Calculated properties

Formula & Symmetry & Method & Result \\
\hline
ThRhSb & Pnma & r2SCAN+rVV10 & net magnetic moment 0.00 μB/atom \\
InCrS3 & R3c, No. 161 & r2SCANh & band gap by r2SCANh 1.87 eV; excess of the least direct gap over the band gap by r2SCANh 0.02 eV \\